Computed values

According to BEEF-vdW on rescaled rev-vdW-DF2 geometries, B diffusion toward the bulk at the Al-terminated NiAl(100) surface (starting at the energetically preferred surface site and ending at the preferred site in the first 2.15 Å below the surface, 1.5 B atoms/nm²) (remark: not checked against measurements; the saddle leads to a state with a displaced host atom) has a zero-point-exclusive overall barrier height of 2.27 eV.
At the r²SCAN level, Mn segregated to the coincidence interface between Mo(110) and Ru(0001) (Γ = 1/1.05 atoms/nm², 15:16 interface supercell, twisted by 24.7°, Ru lattice strained 3% and 0.9%) (remark: this method missed its lab check; an idealized interface, with no sites tried inside the Ru) shows a Rice-Wang change in work of separation per solute atom, solute on the Ru fracture surface (negative if embrittling) of -0.18 eV and a change in work of separation per unit area (solute on the Ru fracture surface) of -0.03 J/m^2.
At the RPBE//r2SCAN+rVV10 level, the etch step *AsH2 + *AsH → *As + AsH3(g) (AsH3 forming from AsH2 and a neighbouring AsH; once the site has reacted with 3 HBr) on bare InAs(110) (1.57 nm² cell) (remark: not checked against measurements; a higher saddle may lie on the way; the initial surface may have a lower form) shows an activation energy of 1.28 eV and a reverse barrier height referenced to the adsorbed products of 0.59 eV.
According to r2SCAN+rVV10, the ligand transfer Cl* + Hacac → acac* + HCl, which hands acac to a top Pd atom (originally bonded to 4 Cl) on α-PdCl2 (110) (1.55 nm² supercell) (remark: the product has a lower form) has a ΔZPE of reaction (separated reactants → separated products) of -0.17 eV.
At the PBEsol on HSE06 geometries level, a substitutional Ir impurity at the Ti site in rutile titania (charge +3, spin 1, about D2h symmetry, nucleus: Ti with 6 O at 1.84 to 2.10 Å, 3.08 Å from the atom with the most spin, mean of 2 alike) (remark: not checked against measurements; the ground state is unsure) shows an e²qQ/h of ⁴⁷Ti of 10.4 MHz.
At the PBEsol at r2SCAN's lattice level, a substitutional P impurity at the O site in α-quartz silicon dioxide (C1 geometry, q = +1) (remark: the ground state's spin is unsure) shows a ⟨d(P–Si)⟩ over 2 Si neighbors of the defect P of 2.222 angstrom.
At the BEEF-vdW on rev-vdW-DF2 geometries level, an ordered monolayer of the phosphonic acid C12H24F3O3P (R-PO(OH)2 → RPO3H* + ½ H2, R = 12,12,12-trifluorododecyl) on bare Pt(111) (5 molecules per nm², 1 per cell) (remark: not checked against measurements) shows a work function of the surface without the monolayer of 5.92 eV.
At the PBEsol on r2SCAN+rVV10 geometries level, the short-circuited W(110)/Pca2_1-Hf0.5Zr0.5O2(001)/W(110) heterostructure (8 cation planes thick, ordered alloy, bcc W strained to fit the film, abrupt single-domain model, polarization counted from cubic fluorite, with Pt in place of the metal of the electrode's first plane at its top interface, at the bottom electrode) (remark: the same calculation in r2SCAN+rVV10 missed its lab check; an electrode reconstructed; includes any change in the interface's bonding) shows an electron barrier with polarization pointing away from the electrode minus that with it pointing toward the electrode of -0.29 eV.
At the HSE06 level, a defect pair of a substitutional Ta impurity at the Hf site and a substitutional Y impurity at the Hf site in o-hafnium dioxide in Pca21, orthorhombic (charge -1, spin 1/2, about C1 symmetry, nucleus: Y with 7 O at 2.19 to 2.35 Å, part of the defect, 3.7 Å from the atom with the most spin) (remark: the electron may be partly the host's own) shows a spin-up minus spin-down electron count in the atom's Voronoi cell of 0.000 electrons and a d contribution to the site's PAW-sphere spin magnetisation of 0.001 electrons.
At the PBEsol level, the band of the O-H stretch of OH bonded to three Mg (2 modes per cell) at the reacting site after the step O-H* + Hf(NMe2)4 → O-Hf(NMe2)3* + HNMe2 on hydroxylated MgO(111), with 13.1 bridging OH per nm² (0.9 nm² surface cell) (remark: the product may have lower forms) shows a d_avg of the bonds involved in the stretching mode of 0.967 angstrom.
According to r2SCAN+rVV10//rev-vdW-DF2, CH2CH(CH)O* → CHCH(CH)O* + H* on Rh(100) (remark: not checked against measurements) has a ΔE of reaction with adsorbates at infinite separation of 0.03 eV.
At the r²SCAN level, an O dangling bond (backed by one Si) with added CH3 near the interface of SiO2 on the polar faces of 4H-SiC (a-SiO2, 3.3 Å from interface 1 with the Si-terminated (0001) face of 4H-SiC) (remark: one site in one model; one charge is only metastable; a lower structure may be missing; the carrier is trapped on other atoms nearby; the same calculation in HSE06 missed its lab check) shows a (+1/0) charge transition level above the VBM of 4H-SiC of -0.09 eV.
At the PBEsol level, diffusion of the pair of substitutional C and a vacancy on N sites in bulk rock-salt TiN (remark: not checked against measurements) shows a migration activation energy of 4.42 eV.
At the r²SCAN level, indium interstitial in amorphous TiN (atom relaxed after insertion at the largest voids, unweighted mean over sites) (remark: a learned potential made the glass) shows a QB(In), relaxed site of -0.18 e.
According to r2SCAN+rVV10, one Y atom on free-standing monolayer 1T-HfSe2 with two Se vacancies, one in each face and as close as they can be (where it lands, in a periodic sheet of 46 atoms) (remark: the spin state depends on the k-mesh) has an absolute HOMO level on the vacuum scale, atom side of -4.29 eV and a LUMO level, with the atom-side vacuum level as zero of -4.15 eV.
At the r2SCAN+rVV10 level, monolayer MoSe2 with an adsorbed Mg_6 cluster (most stable three-dimensional or standing geometry) shows a minimum Mg–Mg distance within the cluster of 2.87 angstrom, a distance to the nearest surface Se atom of 2.75 angstrom, a net spin magnetisation of the cluster by Hirshfeld partitioning of 0.0 μB and an energy to detach the cluster from the support with its shape held frozen (positive if bound) of 2.80 eV.
At the HSE06 on r2SCAN geometries level, an H atom (neighbours In at 1.85 Å (which has 5 O), In at 1.89 Å (5 O); nearest O at 2.43 and 2.45 Å) at interstitial H (charge -1; as H on metal; nearest metals In at 1.9 Å, In at 1.9 Å, Zn at 2.3 Å, In at 2.7 Å and Ga at 3.3 Å) in amorphous indium gallium zinc oxide with an atomic ratio of In:Ga:Zn = 3:2:1 (remark: such values missed their lab check, which had only other elements; a learned potential made the glass; usually not the lowest form at this charge) shows a ²H QCC (C_Q) of 0.049 MHz and an EFG asymmetry parameter η of 0.67.
At the LC-ωPBE-D3(BJ)/SMD//B3LYP-D4 level, the aqueous cleavage of the Ge-O bond of Ge(OH)3-OSiH3 (a cluster model of SiGe's oxide) by HF (4 further explicit waters, etchant at 1 mol/L, associative path) (remark: this method missed its lab check; the change with temperature is unreliable) shows a common logarithm of the transition-state theory (TST) rate per bond per second in 1 molar etchant at 80 °C of 4.5.
According to RPBE-D3//r2SCAN+rVV10, atomic N adsorbed on hydroxylated monoclinic ZrO2(-111), with 2.3 terminal OH, 2.3 bridging OH and 2.3 H2O per nm² (coverage of 0.75 × 10¹⁴ cm⁻²) (remark: not checked against measurements; at best metastable, as a reacted form is lower in r2SCAN+rVV10; a bond of the surface opens) has an electronic adsorption energy ΔE_ads, exothermic negative of -1.76 eV and an adsorption energy per half N2 molecule consumed, free N2 as reference of 3.29 eV.
At the ωB97M-V/SMD//B3LYP-D4 with 12 explicit outer waters plus a DLPNO-CCSD(T) correction found without them level, the ligand exchange reaction [Hf(OH)2(H2O)6]²⁺ + C2H6O2 → [Hf(C2H5O2)(OH)(H2O)6]²⁺ + H2O in water (ligand, in any protonation state: ethylene glycol) (remark: not checked against measurements, and ωB97M-V/SMD's mean absolute error on binding constants is 2.5 log units) shows a logarithm of the equilibrium constant (log_10 K) at 25 °C of 1.0.
At the r2SCAN + Landauer transport level, H at the Σ9 (114)[1-10] symmetric tilt grain boundary in fcc Cu (interstitial, 0.92 solute atoms per nm²) (remark: this method missed its lab check on pure metals' clean boundaries; a lower structure may exist; may not be converged) shows an impurity-induced excess boundary resistance (resistance × area) of 0.017 fΩ m², a resistance–area product (RA) of 0.135 fΩ m², an electron reflection coefficient R (mean) of 13.3 % and a ballistic Landauer conductance per unit area of 0.9824 ×10¹⁵ S/m².
According to BEEF-vdW on rev-vdW-DF2 geometries, an ordered monolayer of the thiol C11H24S (R-SH → RS* + ½ H2, R = undecyl) on bare Al(111) substrate (remark: this kind of calculation missed its lab check) has a surface coverage that minimizes the energy per molecule (out of 3.63, 4.15 and 4.84) of 3.63 molecules/nm².
At the RPBE level, interstitial N at the coincidence interface of tetragonal MoSi2(110) with N-terminated wurtzite AlN(000-1) (one solute atom per 0.71 nm², matched at 4:9 surface cells, rotated by 0.1°, AlN strained by -2.8% and -3.1%) (remark: the same calculation in r2SCAN missed its lab check; an idealized interface, with no sites tried inside the AlN; on the faces it's nearly two separate defects; may depend strongly on the coverage; the conductor would break within itself first; the fracture surfaces are metastable) shows a free-surface minus interface segregation energy per solute atom (Rice-Wang, negative = embrittling), with the solute on the MoSi2 fracture surface of -1.19 eV.
According to r2SCAN+rVV10, an O atom (bonded to C and Ru; O-C 1.25 Å, O-Ru 2.11 Å) of intact adsorbed Ru(acac)3 on adsorbate-free Ru(0001) (coverage 0.63 × 10¹⁴ cm⁻²) (remark: partly dissociated, with a bond stretched by over 18%) has a vertical offset Δz from the highest non-H atom of the pre-adsorption surface of 2.9 angstrom.
At the LAK on r2SCAN geometries level, an O atom (bonded to 1 In and 3 Zn; 3.59 Å from the defect) at an O vacancy (charge +2; the missing O was bonded to 2 In and 1 Zn; nearest metals In at 2.4 Å, In at 2.4 Å, Zn at 2.7 Å, Zn at 3.0 Å and Zn at 3.4 Å) in amorphous In-Zn mixed oxide with a molar In-to-Zn ratio of 1:3 (remark: such values missed their lab check; a learned potential made the glass) shows a ¹⁷O QCC (C_Q) of -2.61 MHz.
At the HSE06 level, C on O's site with added H near the interface of amorphous HfO2 on amorphous InGaZn4O7 (3.7 Å into the amorphous InGaZn4O7 from interface 1) (remark: one site in one model; the passivant doesn't stay bonded at the defect) shows a spin-only total magnetic moment of the supercell, charge state +7 of 0.00 μB.
At the r²SCAN level, an O atom (bonded to 3 In and 1 Zn; 3.31 Å from the defect) at an O vacancy with one H 2.3 Å away (charge -1; as H on metal; the missing O was bonded to 3 In and 1 Ga; the metals nearest to the vacant site are Ga at 1.8 Å, In at 2.1 Å, In at 2.3 Å, In at 2.7 Å and Zn at 3.0 Å) in amorphous indium gallium zinc oxide with an atomic ratio of In:Ga:Zn = 3:1:2 (remark: not checked against measurements; a learned potential made the glass; the structure isn't a minimum in HSE06; it may ionize in a larger cell; metals trap two of the electrons, and in HSE06 such forms are almost never as stable as charge +1; without the cell's charged background, about 0.2 eV higher per unit of positive charge; with the core hole its sign may differ) shows an initial-state oxygen 1s core-electron binding energy minus its mean value in the film without defects of -0.40 eV and an initial-state O 1s core-level binding energy shift relative to the same atom in the defect-free structure of -0.11 eV.
At the ωB97M-V without VV10//ωB97X-D3(BJ) level, gaseous CrO2Et2 (name: diethyldioxochromium) shows a dipole moment of 3.23 D.
At the r²SCAN level, a defect pair of a substitutional Hf impurity at the Al site and a substitutional Mg impurity at the Al site in alpha-aluminium oxide (most stable configuration of each charge state) (remark: its two charges lie on unlike sites or axes; not checked against measurements) shows a (-/0) level relative to the valence band maximum of 6.40 eV, a pressure dependence of the (0/-1) level above EV, d(ET − EV)/dP of 12 meV/GPa and a linear pressure coefficient of E_CBM − ε(0/-1) of 37 meV/GPa.
At the r²SCAN level, a Ga atom (bonded to 4 O; 3.45 Å from the defect) at interstitial H (charge +1; as a hydroxyl; nearest metals Ga at 2.5 Å, Zn at 2.5 Å, Zn at 2.8 Å, Ga at 3.0 Å and Zn at 3.3 Å) in amorphous Ga-Zn mixed oxide with a molar Ga-to-Zn ratio of 1:2 (remark: not checked against measurements; a learned potential made the glass; includes a lasting rearrangement of the glass; without the cell's charged background, about 0.2 eV higher per unit of positive charge; with the core hole its sign may differ) shows an initial-state gallium 1s core-electron binding energy minus its mean value in the film without defects of 0.25 eV and an initial-state Ga 1s core-level binding energy shift relative to the same atom in the defect-free structure of -0.03 eV.
At the r²SCAN level, the bound Cl–vacancy pair, with the vacancy on the Nb site, in niobium mononitride (NbN) in P-6m2, hexagonal (Cl adjacent to 6 N and 8 Nb, including the cost of creating the Nb vacancy, relative to gas-phase Cl2 and pure niobium) (remark: not checked against measurements) shows a solution energy without ZPE correction of 6.86 eV and a zero-point-corrected energy of solution ΔE_sol of 6.89 eV.
At the HSE06 on r2SCAN geometries level, O on P's site at the P core of the perfect 60° dislocation in InP in F-43m (Burgers vector 1/2⟨110⟩, line along ⟨110⟩, glide plane (111), core structure: glide set, with a 5/7 ring and a single period, one defect per 16.7 Å of line) (remark: not checked against measurements) shows a most stable charge state at the dislocation core with the Fermi level 63% of the way up the gap of 1 e, an equilibrium charge state q in the bulk for EF = E_VBM + 63% of Eg of 1 e and a charge transition level ε(+1/0) in the bulk, relative to the VBM of 1.14 eV.